Calculations on K4P3 [#63] with DFT (PBE) yield a formation energy per atom of -0.40 eV per atom.
With PBE+D3, we obtain for ordered AlP0.75As0.25 [#38] (remark: doubtful: it includes the strain energy of another functional's geometry) a formation energy per atom of -0.59 eV per atom.
Calculations on L12 ZrIr3 with DFT (PBE) yield a formation energy per atom of -0.72 eV per atom.
Calculations on Fe4Ni [#12] with DFT (PBEsol) yield a formation energy per atom of 0.03 eV per atom.